Simulation summary

Calculations on vacancy-mediated migration of silicon in trigonal divanadium nitride (#162) (on V's site, paired with a vacancy of V, rich limits set by the pure elements or spontaneous vacancies, ignoring other compounds) with RPBE on r2SCAN geometries (remark: the same calculation in r2SCAN missed its lab check; diffusion in real samples may be far faster) yield an activation energy for diffusion including vacancy formation in the vanadium-rich limit of 4.47 eV and an activation energy for diffusion including vacancy formation in the nitrogen-rich limit of 3.20 eV.
With RPBE on r2SCAN geometries, we obtain for Ir migration by the vacancy mechanism in Hf (P63/mmc) (on Hf's site, paired with a vacancy of Hf) (remark: the same calculation in r2SCAN missed its lab check on differences between solutes) an activation energy of diffusion with equilibrium vacancies of 2.93 eV and an activation energy of diffusion at a fixed vacancy concentration of 0.68 eV.